{"formula": "orthorhombic PbMn2O4", "sg": "No. 40", "xc": "r²SCAN+U", "maximum local magnetic moment [Bohr magnetons]": 3.26, "magnetization [T]": 0.00, "energy of the lowest non-ferromagnetic order relative to the ferromagnetic state [meV per magnetic atom]": -17}